DFT results

| Crystal | Symmetry | System | Functional | ¹⁷O A-tensor eigenvalue of smallest magnitude [MHz] | Principal component of A(¹⁷O) with the second-largest magnitude [MHz] | Largest-magnitude principal value of the ¹⁷O hyperfine tensor [MHz] | Core-polarization contribution to the ¹⁷O isotropic hyperfine coupling constant [MHz] |
|---|---|---|---|---|---|---|---|
| rutile TiO2 | P42/mnm | Re on Ti's site, charge 0, spin 3/2, about D2h symmetry, nucleus: O with 3 Ti at 1.94 to 1.99 Å, 5.45 Å from the atom with the most spin, mean of 4 alike | HSE06 | -0.40 | -0.48 | -0.58 | -0.07 |